First-principles data

1. MoNbS4, 2D form: PBEsol (remark: doubtful) density of states within about 0.4 eV of the Fermi level 0.461 states/eV per atom
2. ZrTiGe2Si2 (space group C2), As substituting for Si (14-fold site), 1 in 12: PBEsol lattice constant a 5.024 Å, lattice constant b 8.592 Å, lattice constant c 5.078 Å, mean distance from the doped site to its 14 nearest neighbours 2.963 Å, change in volume per atom 0.379 %
3. LaCuOS (space group P-6m2), (11-20) surface, 4.0 Å film: PBE+U+D3 calculated smallest direct gap 2.973 eV [lab value: bulk LaCuOS (ZrCuSiAs type, P4/nmm): band gap 3.1 eV (direct)]
4. Ga2Al3InN6 (space group Cm): PET-MAD-S 1.6 (machine-learned potential) shear modulus (Hill average) 107.4 GPa, Young's modulus (Hill average) 271.1 GPa, energy of mixing from InGa5N6 and InAl5N6 in the Cm structure -3.105 meV/atom
5. Al2AsN(010) surface (space group Cm), thickness t = 5.4 Å: LDA (remark: doubtful: it includes the strain energy of another functional's geometry) surface energy 0.8 J/m²
6. WNbSe4 (space group P-6m2), antimony-for-selenium substitution (next to 3 Nb), substituted fraction x = 1/16: GFN1-xTB (tight binding) density of states within about 0.4 eV of the Fermi level 0.606 states/eV per atom
7. ordered Hf2.5Zr0.5N2 (space group Pm): PBE volume 14 Å³ per atom
8. rutile MgF2(110) surface (space group P4_2/mnm), thickness t = 6.5 Å: HSE06@PBE ionization potential 11.0 eV
9. GaScBa2O4F2 (space group I4/mmm): SevenNet-l3i5 (machine-learned potential) shear modulus (Hill average) 67.17 GPa, Young's modulus (Hill average) 168.7 GPa, highest zone-centre vibration of the computed cell 660.1 cm⁻¹, energy of mixing from BaGaO2F and BaScO2F in the P4/mmm structure -16.48 meV/atom, Poisson's ratio (Hill average) 0.256, longitudinal speed of sound in a polycrystal 5.954 km/s
10. Pt5La (space group P6/mmm): r²SCAN density of states within about 0.4 eV of the Fermi level 0.610 states/eV per atom
11. MoSSe (space group P-6m2), tantalum-for-molybdenum substitution (next to 6 S), substituted fraction x = 1/8: r²SCAN+D3(BJ) substitution energy -0.9 eV
12. W2Nb2SSe7 (space group Pm), bromine-for-selenium substitution (site 7 of 7), substituted fraction x = 1/14: r²SCAN density of states within about 0.4 eV of the Fermi level 0.268 states/eV per atom
13. ordered Cd0.5Hg0.5S(11-20) surface (space group R3m), thickness t = 6.2 Å: HSE06@PBE electron affinity 4.1 eV
14. FePd (space group R-3m), (11-20) surface, 6.8 Å film: LDA calculated band gap 0.0 eV
15. Al12MoWTa2 (space group Pmmm), neutral aluminum-site vacancy (site 6 of 6), supercell of 32 atoms: PBEsol (remark: doubtful) density of states within about 0.4 eV of the Fermi level 0.264 states/eV per atom
16. Hf3ZrN4 (space group Pmmm), neutral C interstitial, 32-atom cell: PBEsol density of states within about 0.4 eV of the Fermi level 0.276 states/eV per atom
17. MoN (space group P6_3/mmc), neutral molybdenum-site vacancy (site 1 of 2), supercell of 32 atoms: r²SCAN density of states within about 0.4 eV of the Fermi level 0.350 states/eV per atom
18. CuAgRh2 (space group P1): PBEsol volume 14 Å³ per atom
19. Si2GeN4 (space group Imma), neutral N vacancy (next to 2 Ge and 2 Si), 28-atom cell, from the pure elements: PET-OMAD-S (machine-learned potential) formation energy 3.3 eV
20. 2H-WTe2 (space group P6_3/mmc), 2D form, layer count 1: rev-vdW-DF2 cleavage energy 0.3 J/m²
21. ordered In0.4Al0.6As (space group C2): MACE-MPA-0 (machine-learned potential) shear modulus (Hill average) 27.30 GPa, Young's modulus (Hill average) 72.10 GPa, highest zone-centre vibration of the computed cell 335.4 cm⁻¹
22. SnInK (space group F-43m), neutral antisite potassium on the indium sublattice, supercell of 24 atoms: optB88-vdW density of states within about 0.4 eV of the Fermi level 0.375 states/eV per atom
23. LiIn2 (space group P-3m1), (0001) surface, 21.7 Å film: PBE mean distance to the nearest neighbour 3.028 Å, distance between the film's outermost nuclei 19.42 Å, shortest distance between two atoms 2.996 Å
24. ordered In0.5Al0.5P (space group P3m1): MACE-MPA-0 (machine-learned potential) volume 24 Å³ per atom
25. skippenite (Bi2Se2Te), 2D form, layer count 1: PBE+D3(BJ) cleavage energy 0.4 J/m²
26. GaAlO3 (space group Cm), neutral Al vacancy (4-fold site), 30-atom cell, from the pure elements: PBEsol formation energy 12.4 eV
27. ordered Sn0.2Si0.8C (space group R3m), phosphorus-for-carbon substitution (site 4 of 5), substituted fraction x = 1/20: AM05 calculated gap between filled and empty levels 0.000 eV
28. Fe2CoPd (space group P4/mmm), (110) surface, 3.8 Å film: PBEsol mean distance to the nearest neighbour 2.372 Å, distance between the film's outermost nuclei 1.909 Å, shortest distance between two atoms 2.297 Å
29. SnPbO2 (space group P2_1/m): rev-vdW-DF2 lattice constant a 4.976 Å, lattice constant b 3.969 Å, lattice constant c 7.797 Å, density 7.720 g/cm³, mean distance to the nearest neighbour 2.229 Å, β of the conventional cell 91.16 °
30. 4H-ZnS (space group P63mc), In substituting for Zn (site 1 of 2), 25% In: r²SCAN lattice constant a 3.843 Å, lattice constant c 13.52 Å, mean distance from the doped site to its 4 nearest neighbours 2.667 Å, change in volume per atom 10.52 %
31. BAlN2 (space group P-4m2), at a (001) biaxial strain of -1%, indices referred to the ordered structure's axes: PBE+D3 calculated widest gap near the Fermi level 3.129 eV, calculated gap between filled and empty levels 3.129 eV
32. WHfO4(100) surface (space group Pmn2_1), thickness t = 7.6 Å: PBE density of states within about 0.2 eV of the Fermi level 0.325 states/eV per atom